Simulation summary

crystal  symmetry  theory  ΔH<sub>f</sub> [eV/atom]
InGeSb  #143  r²SCAN+rVV10  -0.09
YNiAuZn<sub>3</sub>  #160  r2SCAN meta-GGA  -0.47
ZrNb<sub>3</sub>Mn<sub>4</sub>Si<sub>4</sub>  #6  r2SCAN meta-GGA  -0.63
GeSi2N4  P63/m  r2SCAN meta-GGA  -0.91
KTlBr4  I41/a  r²SCAN+rVV10  -1.07
Y<sub>2</sub>Fe  #62  r2SCAN meta-GGA  0.18
CaLaMgTaO6  Pc  r2SCAN meta-GGA  -3.40
GeNb<sub>2</sub>O<sub>7</sub>  #140  r²SCAN+rVV10  -2.41
Co4CuC4  P-3m1  r2SCAN meta-GGA  0.04
Cu<sub>4</sub>IrO<sub>4</sub>  #87  r2SCAN meta-GGA  -0.41
Pd2InF7  C2221  r2SCAN meta-GGA  -1.93
SrBiCdFeO<sub>6</sub>  #7  r²SCAN+U  -1.74
BaTi<sub>2</sub>O<sub>4</sub>  #123  r²SCAN+U  -3.16
InAlNbTe5  P21/c  r²SCAN+rVV10  -0.47
NiTi<sub>6</sub>N<sub>7</sub>  #148  r2SCAN meta-GGA  -1.64
ScCo<sub>2</sub>Sn  #139  r2SCAN meta-GGA  -0.29
CaBe<sub>2</sub>P<sub>2</sub>  #164  r2SCAN meta-GGA  -0.86
TiV2Pd9  P-3m1  r2SCAN meta-GGA  -0.40
FeScGaAlN4  P21  r2SCAN meta-GGA  -1.01
Nb<sub>5</sub>N<sub>2</sub>  #2  r2SCAN meta-GGA  -0.88
SrCa<sub>4</sub>Si<sub>2</sub>  #55  r2SCAN meta-GGA  -0.30
Nb<sub>4</sub>P<sub>3</sub>N  #12  r²SCAN+rVV10  -1.09
TiMo<sub>6</sub>S<sub>8</sub>  #148  r2SCAN meta-GGA  -0.85
NaBeNi<sub>4</sub>Al<sub>6</sub>O<sub>18</sub>  #11  r2SCAN meta-GGA  -2.27